Simulation summary

crystal & case & theory & remark & result \\
\hline
fluorinated beta-Ga$_{2}$O$_{3}$(010), 11.6 F/nm² & ligand transfer F* + CH3COCl → Cl* + CH3COF, which hands Cl to a top Ga atom (originally bonded to 3 F and 2 O), 1.37 nm² slab cell & r2SCAN+rVV10 & not checked against measurements; the surface is metastable, as it has a lower form & energy of the deepest well located, relative to the separated reactants -1.63 eV \\
HfF$_{4}$ (100) with one HfF$_{4}$ unit added & ligand transfer F* + HCl → Cl* + HF, which hands Cl to the added Hf atom (originally bonded to 6 F), 1.52 nm² slab cell & r2SCAN+rVV10 & not checked against measurements & energy of the deepest well located, relative to the separated reactants -0.75 eV; ΔE (most strongly bound state found → separated products) 1.01 eV \\
(11$\bar{2}$0) face of alpha-AlF$_{3}$ & ligand transfer F* + Al(CH3)3 → CH3* + AlF(CH3)2, which hands CH3 to a top Al atom (originally bonded to 5 F), 1.39 nm² slab cell & RPBE//r2SCAN+rVV10 & not checked against measurements & energy of the deepest well located, relative to the separated reactants -1.43 eV; ΔE (most strongly bound state found → separated products) 1.21 eV \\
amorphous HfO$_{2}$ with 6.7 F/nm² & ligand transfer F* + Ga(CH3)3 → CH3* + GaF(CH3)2, which hands CH3 to a top Hf atom (originally bonded to 5 F and 1 O), 1.19 nm² slab cell & r2SCAN+rVV10 & not checked against measurements; one patch of a glass that a learned potential made; the surface is metastable, as it has a lower form & energy of the deepest well located, relative to the separated reactants -1.32 eV; ΔE (most strongly bound state found → separated products) 2.25 eV \\